AlGaS2Se (No. 9) by r²SCAN-L → alloy formation enthalpy from the I41md parent compounds Ga2S2Se and Al2S2Se 1.892 meV atom⁻¹